{"formula": "AgMg12Sc3", "sg": "P4/mmm, No. 123", "xc": "r²SCAN", "states at the Fermi level [per eV per atom]": 0.55}